Simulation summary

HISS run on NiZrF6 in R-3 (remark: doubtful) finished: hole effective mass (harmonic mean over directions) = 7.235 m₀
PBEsol+U+SOC run on ZnSr2BaSi2O8 in P-3m1 (remark: doubtful) finished: hole effective mass (harmonic mean over directions) = 2.886 m₀
OFR2 run on PbPo in F-43m (remark: doubtful: the gap is so narrow that the bands may be inverted) finished: hole effective mass (harmonic mean over directions) = 0.344 m₀
r²SCAN+D4 run on Au2SrBa4O8 in I4/mmm finished: hole effective mass (harmonic mean over directions) = 1.947 m₀
r2SCAN meta-GGA run on AgLi5H4At2 in C222 finished: hole effective mass (harmonic mean over directions) = 0.473 m₀
DFT (PBEsol) run on Ag4CaBaS4 in C2/m finished: hole effective mass (harmonic mean over directions) = 0.378 m₀, Voigt–Reuss–Hill shear modulus = 24.65 GPa, isotropic Young's modulus in the Voigt–Reuss–Hill (VRH) scheme = 65.69 GPa, highest phonon frequency at q = 0 for the cell used in the calculation = 278.6 1/cm, mixing energy relative to CaAg2S2 and BaAg2S2 in the P-3m1 structure = 21.37 meV/atom, νH = 0.332
DFT (PBEsol) run on Ge3SnO6 in R-3 finished: hole effective mass (harmonic mean over directions) = 1.705 m₀, Voigt–Reuss–Hill shear modulus = 73.33 GPa, isotropic Young's modulus in the Voigt–Reuss–Hill (VRH) scheme = 180.0 GPa, elastic stiffness constant C11 = 251.3 GPa, elastic stiffness constant C12 = 99.39 GPa
TM run on NaRb5S2Te in P4/mmm (remark: doubtful) finished: hole effective mass (harmonic mean over directions) = 2.441 m₀
r2SCAN meta-GGA run on LiNaK2TeSe in I212121 (remark: doubtful) finished: hole effective mass (harmonic mean over directions) = 0.861 m₀
DFT (PBEsol) run on CdBaB2O5 in C2 finished: hole effective mass (harmonic mean over directions) = 2.529 m₀, Voigt–Reuss–Hill shear modulus = 15.34 GPa, isotropic Young's modulus in the Voigt–Reuss–Hill (VRH) scheme = 41.62 GPa, νH = 0.357, polycrystalline longitudinal elastic wave velocity vl = 3.813 km/s
rVV10 run on HgB2C8N8 in P-3m1 (remark: doubtful) finished: hole effective mass (harmonic mean over directions) = 3.646 m₀
DFT (PBEsol) run on MgCa2S3 in P-3m1 finished: hole effective mass (harmonic mean over directions) = 0.499 m₀, Voigt–Reuss–Hill shear modulus = 42.47 GPa, isotropic Young's modulus in the Voigt–Reuss–Hill (VRH) scheme = 105.1 GPa, elastic stiffness constant C11 = 119.1 GPa, elastic stiffness constant C12 = 38.65 GPa
TASK run on ordered In0.8Al0.2P in I-4m2 finished: hole effective mass (harmonic mean over directions) = 0.268 m₀
mBJ run on InSbO3 in R3m finished: hole effective mass (harmonic mean over directions) = 2.411 m₀
r2SCAN meta-GGA run on Cu3ScY2O6 in C2/m (remark: doubtful) finished: hole effective mass (harmonic mean over directions) = 4.181 m₀
DFT-LDA run on ThMgI6 in P-31m finished: hole effective mass (harmonic mean over directions) = 0.962 m₀